First-principles data

With r2SCAN, we obtain for neutral Co on the Pt site (next to 4 Co and 8 Pt) in CoMnPt6 in P4/mmm, no. 123 (32 atoms per supercell, pure elements as reference) (remark: not the ground state) a formation energy of -0.01 eV. With r²SCAN+rVV10, we obtain for O-site N in O6RuScSr2 in R-3, no. 148 (1 out of 18) (remark: not the ground state; doubtful: it includes the strain energy of another functional's geometry) a substitution energy of 4.20 eV.